Formula & Symmetry & System & Method & Remark & Fermi-contact hyperfine coupling a for silicon-29 [MHz] & Anisotropic ²⁹Si hyperfine constant b (A∥ = a + 2b) [MHz] \\
\hline
4H-SiC & P63mc & Be on Si's site next to Sc on Si's site, 4H polytype, charge 0, spin 1/2, on the quasi-cubic site of Si and the quasi-cubic site of Si, about C1 symmetry, nucleus: Si with 3 C at 1.81 to 1.83 Å, 2.93 Å from the atom with the most spin & DD-PBE0 on HSE06 geometries & the isotropic part lacks core polarization & -4.26 & -5.56 \\
diamond cubic Si & Fd-3m & Sn on Si's site next to interstitial Cu, charge 0, spin 1/2, about C2v symmetry, nucleus: Si with 4 Si at 2.34 to 2.36 Å, 4.77 Å from the atom with the most spin, mean of 2 alike & r²SCAN on HSE06 geometries & probably depends on the cell's size; the isotropic part lacks core polarization & -51.8 & -1.64 \\